Compound & Space group & System & Functional & Result \\
\hline
cubic TbHg6Tl & Fm-3m, no. 225 & - & r²SCAN & E_f -0.18 eV per atom \\
hexagonal LiNbTe2 & P6_3/mmc, no. 194 & - & r²SCAN, Reuss's bound at 300 K & Reuss bulk modulus KR at room temperature (r2SCAN) 49 GPa \\
trigonal PtGa4Ge3Te6 & P-3m1, no. 164 & temperature: 300 & Boltzmann equation in r²SCAN+rVV10 & BTE-calculated mean phonon thermal conductivity κph at room temperature using the r²SCAN functional 11.10 W/m-K; mode-averaged phonon linewidth normalized by frequency at room temperature in r2SCAN with van der Waals corrections 0.5 %; relative coherence contribution to the lattice thermal conductivity at room temperature (BTE, r2SCAN) 1 % \\
monoclinic BiSbBr2 & C2/m, no. 12 & element: Bi & r²SCAN+D4 with spin-orbit coupling & electric field gradient Vzz at the Bi site -129.11 10²¹ V/m²; asymmetry parameter of the electric field gradient at the bismuth site 0.00; quadrupolar coupling constant CQ of ²⁰⁹Bi 1317.4 MHz; highest ²⁰⁹Bi NQR frequency 219.6 MHz \\
hexagonal Zr5Ga3 & P6_3/mcm, no. 193 & - & r²SCAN & density ρ 6.76 g/cm³; E_hull (compound itself excluded from the hull) 4 meV/atom; energy of cohesion 5.20 eV per atom; Fermi-level density of states 0.63 per eV per atom \\
Cs2Ge2Br3Cl3 & P1 & - & r²SCAN & net spin moment 0.00 Bohr magnetons per atom \\
rhombohedral Na2TlIrF6 & R3, no. 146 & - & r²SCANh & net spin moment 0.00 Bohr magnetons per atom \\
monoclinic PbCu2Te3 & P2_1/m, no. 11 & - & r²SCAN, for the best-conducting or the mean polarisation & lowest plasmon energy (best-conducting or mean polarization) 15.78 eV \\
orthorhombic BaCo2Ge2O7 & Cmcm, no. 63 & - & r²SCAN & incompressibility 87 GPa; rigidity modulus 20 GPa; tensile modulus 57 GPa \\
tetragonal Ba3Lu2O5Te & P4/mmm, no. 123 & - & r²SCAN & density ρ 7.18 g/cm³; E_hull (compound itself excluded from the hull) -5 meV/atom; energy of cohesion 6.03 eV per atom \\
monoclinic Rb2WO2F4 & Cm, no. 8 & - & HSE & theoretical smallest direct band-gap energy Eg,dir 5.88 eV \\
rhombohedral NaPdH2 & R-3m, no. 166 & - & r²SCAN & mean atomic volume 11.3 Å3/atom \\
tetragonal TiNbCN & P4/mmm, no. 123 & - & linear response in PBEsol & electron-phonon interaction constant λ 0.76 \\
trigonal Mn3Ge2Te5 & P-3m1, no. 164 & - & r²SCAN+rVV10, averaged at 300 K & direction-averaged hole mass 0.40 m_0 \\
orthorhombic Na2TiAs2 & Ibam, no. 72 & - & r²SCAN+rVV10 & static εr 20.2 \\
tetragonal LaCuBi2 & P4/nmm, no. 129 & - & r²SCAN+rVV10 & mean atomic volume 26.4 Å3/atom \\